First-principles data

Si dangling-bond center (•Si≡N3) with its Si replaced by B near the interface between SiO2 and the underlying Si3N4, at a depth of 6.8 Å in amorphous Si3N4 from interface 1 | r²SCAN (remark: one site in one model; the same calculation in HSE06 missed its lab check) | Fermi level above the amorphous Si3N4 VBM at which charge states 0 and -2 have equal formation energy: 2.34 eV